Calculated properties

## HfZrCSb (P-6m2)
PET-OMat-S (machine-learned potential) results
second-order elastic constant C44: 92.43 GPa
isotropic Poisson ratio (VRH): 0.289
longitudinal wave speed c_L in a polycrystal: 4.913 km s⁻¹
transverse wave speed c_T in a polycrystalline solid: 2.677 km s⁻¹
Debye temperature derived from elastic moduli: 340.7 K

## CrB3 (No. 166)
optB88-vdW results
average volume per atom: 8.0 Å³ per atom

## Cd5ZnSSe5 (No. 146)
r2SCAN results
average volume per atom: 27.2 Å³ per atom

## LaAl3 (No. 221)
r2SCAN results
intraband plasma frequency ω_p (isotropic average): 5.670 eV
ρ × λ (directional average): 14.05 10⁻¹⁶ Ω m²
relative energy E_rel (reference: P63/mmc structure): 193.2 meV/atom